RPBE//rev-vdW-DF2 run on loss of a C atom from CCO* to the Ru(0001) surface, leaving CO* + C* finished: forward barrier E_a,fwd, referenced to the adsorbed reactant = 0.44 eV
rev-vdW-DF2 run on reaction Mo(C2H5)Cp2Cl* → Mo(C2H4)Cp2Cl* + H* on Mo(110) (remark: this method missed its lab check; the barrier may be far too high, as the path may not begin at the reactant's lowest pose; only an estimate, as no saddle converged) finished: forward barrier E_a,fwd, referenced to the adsorbed reactant = 0.46 eV
RPBE//rev-vdW-DF2 run on SiH3N(CH3)2* dissociation into N(CH3)2* and SiH3* on the Co/Si-terminated CoSi(100) surface (remark: it probably has a faster way to split) finished: forward barrier E_a,fwd, referenced to the adsorbed reactant = 1.05 eV, E_TS − E(gas-phase reactant) = 0.24 eV
optB88-vdW//rev-vdW-DF2 run on reaction HI* → H* + I* on Al/Ni-terminated NiAl(110) precovered with 4.3 I per nm², cell cross-section 0.94 nm^2 (remark: the same calculation in rev-vdW-DF2 missed its lab check on clean surfaces' barriers; the top lies below the separated reactants or products) finished: forward barrier E_a,fwd, referenced to the adsorbed reactant = -0.06 eV, reverse barrier height, E_b,rev, from products at infinite separation on the surface = 1.00 eV
rev-vdW-DF2 run on SiI3CH2CHCH2_ads → SiI2CH2CHCH2_ads + I_ads on silicon-terminated CoSi2(111) (remark: this method missed its lab check) finished: forward barrier E_a,fwd, referenced to the adsorbed reactant = 0.49 eV, E_TS − E(gas-phase reactant) = -0.45 eV
optB88-vdW//rev-vdW-DF2 run on formation of MoBr3* and O* from MoOBr3* on the Mo/N-terminated β-Mo2N(001) slab (remark: the same calculation in rev-vdW-DF2 missed its lab check; a much lower path may exist; a reactant or product has no intact minimum) finished: forward barrier E_a,fwd, referenced to the adsorbed reactant = 1.33 eV
RPBE//rev-vdW-DF2 run on the reaction Rh(cod)(Cp)* → Rh(cyclo[CCHCHCHCH])(cod)* + H* on Rh(111), cod: 1,5-cyclooctadiene (remark: the reactant is unbound in this method, so this means little) finished: forward barrier E_a,fwd, referenced to the adsorbed reactant = 0.65 eV
rev-vdW-DF2 run on SiCl2CH2CHCH2* dissociation into CH2CHCH2* and SiCl2* on the Ni/Si-terminated NiSi(111) surface (remark: this method missed its lab check; the saddle has no imaginary mode on a rigid slab) finished: forward barrier E_a,fwd, referenced to the adsorbed reactant = 1.41 eV